## anatase TiO2 (I41/amd) containing 9.1×10²⁰ cm⁻³ substitutional Cl on O sites (1.56% site fraction), neutral dopant superlattice, lattice fixed at the undoped r2SCAN value, Cs site, without SOC
TASK on r2SCAN geometries results
remark: the same calculation in HSE06 missed its lab check; another form is close in energy, and other methods may prefer it
optical effective mass along c (undoped host with as many electrons in rigid bands): 6.26 m_e
optical effective mass perpendicular to c (undoped host with as many electrons in rigid bands): 0.638 m_e